Calculated properties

formula & space group & case & functional & remark & electronic density of states near the Fermi level (within about 0.2 eV) [states/eV per atom] \\
\hline
zirconium digermanide & Cmcm, no. 63 & uniaxial strain ∥ [100]: +3.6% & rSCAN & - & 0.255 \\
ZnSnPSb & Pmm2 & - & r²SCAN & doubtful & 0.047 \\